Task: estimate the r2SCAN+rVV10 result for Pb2AgBr5 (C2/c).
Answer: theoretical band gap 2.31 eV